DFT results

- alpha-quartz GeO2 (space group P3221), neutral H interstitial, 27-atom cell, Ge-rich: r2SCAN (remark: doubtful: it includes the strain energy of another functional's geometry) defect formation enthalpy ΔHf 1.7 eV
- HfZr2TiO8 (space group I-42m), neutral V_Zr, 24-atom cell, chemical potentials of the pure elements: MACE-MPA-0+D3(BJ) (machine-learned potential) defect formation enthalpy ΔHf 15.9 eV
- GaB4P5 (space group Cm), neutral P_B (site 4 of 4), 30-atom cell, chemical potentials of the pure elements: MACE-MPA-0 (machine-learned potential) defect formation enthalpy ΔHf 1.6 eV
- Hf2Sn2S7Te (space group Cm), neutral Te_i, 24-atom cell, chemical potentials of the pure elements: r2SCAN defect formation enthalpy ΔHf 1.6 eV
- CoNiSi2 (space group Pmn21), neutral Ni_Si (site 1 of 2), -1.5% biaxial strain in the (100) plane of the ordered structure, 32-atom supercell, referenced to the pure elements: MACE-MPA-0 (machine-learned potential) defect formation enthalpy ΔHf 1.9 eV
- Ta6In5 (space group P63/mmc), neutral V_In (next to 2 In and 6 Ta), Ta-rich limit, 44-atom supercell: PET-MAD-S 1.6 (machine-learned potential) defect formation enthalpy ΔHf 1.7 eV
- ordered Ta0.2Nb0.8N (space group P-6m2), neutral V_Ta, 40-atom cell, chemical potentials of the pure elements: PBE (remark: doubtful: it includes the strain energy of another functional's geometry) defect formation enthalpy ΔHf 3.2 eV
- wurtzite CdSe (space group P63mc), neutral F interstitial, 36-atom cell, Cd-rich: PBEsol defect formation enthalpy ΔHf -1.5 eV
- B2 PdAl (space group Pm-3m), neutral N interstitial, 32-atom cell, Al-rich: PET-OMat-S (machine-learned potential) defect formation enthalpy ΔHf 1.6 eV
- YSc2Al3N6 (space group C2/m), neutral V_N (site 2 of 2), 36-atom cell, chemical potentials of the pure elements: PBEsol defect formation enthalpy ΔHf 3.7 eV
- Ga4Al4P5As3 (space group Cm), neutral H interstitial, 32-atom cell, from the pure elements: RPBE (remark: doubtful: it includes the strain energy of another functional's geometry) defect formation enthalpy ΔHf 2.2 eV
- Al2Cu (space group Cmcm), neutral Al vacancy (next to 6 Al and 6 Cu), 36-atom cell, Al-rich: r2SCAN (remark: doubtful) defect formation enthalpy ΔHf 0.5 eV
- PdTa2S3Se3 (space group Cm), neutral V_Ta (next to 4 S and 3 Se), 27-atom cell, chemical potentials of the pure elements: PBE+D3(BJ) defect formation enthalpy ΔHf 5.9 eV
- LuScTa2O8 (space group P2), neutral Lu-on-Ta antisite (site 1 of 2), 24-atom cell, from the pure elements: MACE-MPA-0 (machine-learned potential) defect formation enthalpy ΔHf 3.2 eV
- Ag3In (space group P-3m1), neutral V_Ag (next to 12 Ag), Ag-rich limit, 36-atom supercell: r2SCAN defect formation enthalpy ΔHf 1.0 eV
- C54 TiSi2 (space group Fddd), neutral V_Ti, Ti-rich limit, 36-atom supercell: PET-OMat-S (machine-learned potential) defect formation enthalpy ΔHf 3.7 eV